ωB97M-V/C-PCM//B3LYP-D4 gives OH⁻-mediated In–P bond scission in the InP model cluster In(OH)₂(H₂O)-PH₂ in water (no further explicit waters, etchant at 1 mol/L, hydrolysis) (remark: this method missed its lab check; the metal has fewer neighbors than in many solids, so may react far more easily than its film; the metal may hold too few waters; with so few waters the barrier may be far off; ωB97M-V's barriers on metals are below measured ones) an effective activation Gibbs energy at 25 °C (maximum rise above the lowest preceding minimum, reactants included) of 110.6 kJ mol⁻¹ and a log10(k_Eyring/s⁻¹) per bond at 25 °C with 1 mol/L etchant of -6.6.

PBEsol + Kubo-Greenwood gives Zn randomly substituted for Al in cubic Al [Fm3̄m] (12.0 per 100 lattice sites, atoms at rest, averaged over directions) a ρ0 of 1.9 μΩ cm and a residual resistivity per unit defect concentration of 0.16 μΩ cm per % of sites.

DFT-r2SCAN gives tetragonal titanium oxide (TiO₂) [P4₂/mnm] (rutile-type structure, in shear on (001) along [010], other stresses relaxed) an interatomic distance of the most elongated Ti-O neighbor pair at 0% applied shear strain of 1.981 angstrom and an interatomic distance of the most elongated Ti-O neighbor pair at 1.4% applied shear strain of 1.981 angstrom.

optB88-vdW//rev-vdW-DF2 predicts that the step HCOOH* + O* → HCOO* + OH* on Ru(0001) with a preadsorbed O coverage of 5.9 nm⁻² (1.02 nm² cell) (remark: not checked against measurements) has a ΔE_rxn (species adsorbed separately) of -0.32 eV.

PBEsol ΔSCF on r²SCAN+rVV10 geometries predicts that a C atom (in C3NiO3; bonded to O and Ni; one of 3 alike) of the adsorbed product of the step Ni(CO)4 → Ni(CO)3* + CO on hydroxylated (0001) surface of α-Al₂O₃ with a bridging OH density of 15.3 nm⁻² (coverage 0.73 per nm²) (remark: its lab check passed, but had no case like this; the product may have lower forms; less sure, as electrons probably drifted into a level that the hole pulls down) has a C 1s core-level binding energy (CLBE, from the surface's pre-adsorption vacuum level, aligned to one measured peak) of 291.79 eV.

HSE06-D3(BJ) on r²SCAN+rVV10 geometries gives one He atom on free-standing monolayer h-BN with a triangular 16-atom hole (ten B and six N) whose 12 rim atoms are replaced by O (the relaxed defect's two sides differ, and one is called the upper, in its physisorption well on the upper side) a computed gap between the highest occupied and lowest unoccupied states at Γ for a sheet supercell of 112 atoms of 6.05 eV.

HISS + one-dimensional multiphonon theory with HSE06 coupling predicts that a substitutional Os impurity at the Ga site in monoclinic Ga₂O₃ (on the Ga site with 6 O neighbours at a mean 2.00 Å, net spin 3 μB at charge +2 and 2 μB at charge +1) (remark: from an extrapolated curve; other routes probably dominate; depends on where the coupling is taken; such values missed their lab check badly, and real capture can be far faster) has a direct multiphonon electron capture cross-section at room temperature, charge state +2 of 5.2e-23 cm².

DFT-HSE06 gives the complex formed by a substitutional Si impurity at the Ga site and a substitutional O impurity at the P site in gallium phosphide (GaP) (charge -1, spin 1/2, about C1 symmetry, nucleus: Ga with 3 P at 2.42 to 2.57 Å and 1 Ga at 2.81 Å, with the most spin) (remark: this charge is never the stable one) a N↑ − N↓ in the atom's Voronoi cell of 0.179 electrons, a l = 0 projected spin population in the atom's PAW sphere of 0.152 electrons, a l = 1 component of the spin population in the atom's PAW sphere of 0.031 electrons and a d-orbital spin population in the atom's PAW sphere of -0.001 electrons.

rev-vdW-DF2 on r²SCAN+rVV10 geometries gives a single Nb atom on free-standing 1H-MoS₂ monolayer with a double O_S substitution at one S column (remark: the same calculation in r2SCAN+rVV10 missed its lab check) an energy at the penetration transition state, referenced to the free atom of -1.74 eV and a transition-state energy for passing through the sheet, relative to an adatom on the pristine sheet of 1.23 eV.

rev-vdW-DF2 predicts that the reaction Cu(hfac)(vtms)* → Cu(vtms)* + hfac* on Al-terminated θ-CuAl2(001) precovered with 1.6 hfac per nm² (1.83 nm² cell, hfac: hexafluoroacetylacetonate, vtms: vinyltrimethylsilane, SiC5H12) (remark: this method missed its lab check on clean surfaces' barriers; the surface itself rearranges; the layer rearranges into a higher form than its reference, and a lower one may exist) has an activation energy from the adsorbed reactant of 1.00 eV.

rev-vdW-DF2//r²SCAN+rVV10 gives the reaction Mn(OH)* + Cl* → Mn vacancy + MnCl(OH)(g) at a top Mn atom (originally bonded to 5 Cl) on MnCl2(10-14) (1.58 nm² cell) (remark: not checked against measurements) an energy required for desorption of the etch product of 2.72 eV.

DFT-PBEsol predicts that a substitutional Be impurity in Nb (remark: this method missed its lab check) has an isotropic elastic dipole (positive for lattice expansion) of -8.0 eV.

DFT-r2SCAN gives a Ga atom (bonded to 4 O; 2.65 Å from the defect) at interstitial H (charge -1; as H on metal; nearest metals Ga at 1.7 Å, In at 1.8 Å, Ga at 2.7 Å, In at 3.1 Å and Ga at 3.3 Å) in amorphous InGaO_x (In/Ga = 1/1) (remark: not checked against measurements; a learned potential made the glass; usually not the lowest form at this charge; includes a lasting rearrangement of the glass; without the cell's charged background, about 0.2 eV higher per unit of positive charge; with the core hole its sign may differ) an initial-state Ga 1s binding energy relative to the average for gallium in the defect-free film of 0.49 eV and an initial-state Ga 1s core-level binding energy shift relative to the same atom in the defect-free structure of 0.27 eV.

PBEsol ΔSCF on r²SCAN+rVV10 geometries predicts that a Zr atom (bonded to 4 Cl, and to O of the surface) of intact adsorbed ZrCl4 on SiO₂(101̄0) (α-quartz) hydroxylated with 7.6 vicinal silanols per nm² (coverage 0.76 per nm²) (remark: its lab check passed, but had no case like this; its calibration, in a metal, may not carry over; less sure for a transition metal in a compound) has a Zr 3d5/2 core-level binding energy (CLBE, from the surface's pre-adsorption vacuum level, aligned to one measured peak) of 187.99 eV.

DFT-PBEsol gives the band of the bend of SiH bonded to two Ge and Si (mixed with the bend of SiH bonded to three Ge; 5 modes per cell) on H-saturated Si₀.₅Ge₀.₅(100)-(2×1) with one H per dimerized surface atom (1.2 nm² cell) (remark: not checked against measurements; one random arrangement of the alloy) an integrated IR absorption intensity per cell, polarised along the surface normal of 0.3 km/mol.

r²SCAN with a full core hole predicts that the O atom (of those within 4 Å) whose 1s level changes most at an O vacancy (charge 0) in amorphous GaZnO_x (Ga/Zn = 1/1) (remark: such values missed their lab check; a learned potential made the glass; some sites include a lasting rearrangement of the glass) has an average defect-induced shift in the absorption onset of the O K edge, same atom with and without the defect, for the 4 absorbing sites bonded to 3 Ga of -0.49 eV, an O K-edge XANES onset energy shift with respect to the same atom in the defect-free host, averaged over the 6 sites where the absorber is bonded to 1 Ga and 2 Zn of -0.36 eV, an O K-edge XANES onset energy shift with respect to the same atom in the defect-free host, averaged over the 5 sites where the absorber is bonded to 1 Ga and 3 Zn of 0.17 eV, a ⟨ΔE_centroid⟩ (O K-edge XAS, same atom with defect minus without, mean over 32 sites) of 0.04 eV, an O K-edge absorption centroid shift relative to the same atom without the defect, minimum over 32 sites of -0.48 eV and an O K-edge XANES centroid shift vs. the same atom without the defect (max of 32 sites) of 0.56 eV.

RPBE//r²SCAN+rVV10 gives the reaction Ga* + 3 F* + 2 HBr(g) → GaFBr2(g) + 2 HF(g) at the added Ga atom (originally bonded to 6 F) on GaF3(01-12) with one added GaF3 unit (2.01 nm² cell) (remark: r2SCAN+rVV10 missed its lab check on which materials etch) an energy of the overall reaction per atom removed of -0.11 eV.

r²SCAN+rVV10 gives zinc blende GaN with Mg on 12.5% of the cation sites and Ge on 12.5% of the cation sites (stress-free, one quasi-random Ga36Mg6Ge6N48 cell) a volume/cation of 22.84 Å³.

HSE06 on r²SCAN+rVV10 geometries predicts that magnesium- and tantalum-codoped Hf₀.₅Zr₀.₅O₂, space group Pbcn (No. 60), cation-site fractions 3.12% Mg and 6.25% Ta (stress-free, one quasi-random Zr15Hf14Ta2MgO64 cell) (remark: not checked against measurements) has a highest occupied level relative to that of the polar Pca2_1 phase, aligned at the anions of -0.31 eV and a lowest unoccupied level relative to that of the polar Pca21 phase, aligned at the anions of 0.20 eV.

r²SCAN ΔSCF on HSE06 geometries gives an O atom (bonded to 2 Si at 1.62 to 1.63 Å with an angle of 146°; 2.3 Å from the defect's centre; 4.5 Å into the amorphous SiO2 from the interface) at an O vacancy (charge 0; 5.6 Å into the amorphous SiO2 from the interface) in a stack of SiO₂/Si(001) (model 3) (remark: atoms' shifts narrowly missed their lab check; one small model of the interface) an O 1s chemical shift relative to the same atom in the absence of the defect of -0.08 eV.

DFT-PBEsol predicts that Si-terminated CoSi₂(111)/β-Si₃N₄(0001) coincidence interface with Mo on the Co site (one solute atom per 0.49 nm², matched at 4:1 surface cells, rotated by 0°, Si3N4 strained by -1.2% and -1.2%) (remark: not checked against measurements; an idealized interface, with no sites tried inside the Si3N4; depends on the coverage, as the cell is narrow) has a segregation energy from its most stable form, off the lattice sites beside an empty Co site, in bulk CoSi2 (negative if bound) (most stable site) of -1.06 eV.

optB88-vdW//rev-vdW-DF2 gives the reaction Si2Cl6* → 2 SiCl3* on Si-terminated NbSi2(10-12) precovered with 3.9 Si per nm² (1.53 nm² cell) (remark: not checked against measurements; the surface itself rearranges; the search may have missed a lower arrangement of the layer) a ΔE_rxn (species adsorbed separately) of -1.54 eV.

transition-state theory on r²SCAN+rVV10 gives the reaction Hf-O + H2S → Hf-SH + H-O of one molecule with one Hf-O bond in amorphous HfSiO4 (at one 1.97 Å bond picked for a low product, with the attacked Hf bonded to 6 O, and the leaving O to 2 Hf at an angle of 107° to the bond) (remark: not checked against measurements; a learned potential made the glass; other bonds change too; may be several orders of magnitude too high; the search is unsure in glasses with a metal; the attacked bond doesn't fully break; no tunnelling or back reaction) a log₁₀ k_eff (effective rate per bond in s⁻¹, equilibrium with 1 bar gas, 25 °C) of -1.5.

optB88-vdW//rev-vdW-DF2 predicts that CO₂ on Mo₃Si(110) with Si termination and an O precoverage of 17.0 per nm² (1.35 nm² cell) (remark: the same calculation in rev-vdW-DF2 missed its lab check on clean surfaces; the surface itself rearranges; the layer rearranges into a lower form than its reference; an adsorbed state may be short-lived; the layer has a lower arrangement that the search missed; the search may have missed a lower arrangement of the layer; may include a further rebuilding of the surface) has an Ead (negative = bound) of -0.39 eV.